Compound & Space group & Method & avg. intralayer electron eff. mass [m_0] \\
\hline
InGaS3 & Cmc21 & r²SCAN+rVV10 & 0.25 \\
gamma′-GaSe & - & r²SCAN+D4 & 0.15 \\
monoclinic LaMgAsI$_2$ & P2/m & r²SCAN+rVV10 & 0.54 \\
LaI3 & Cmcm & r²SCAN+rVV10 & 1.40 \\
rhombohedral Lu$_2$CBr$_2$ & R-3m & r²SCAN+rVV10 & 0.34 \\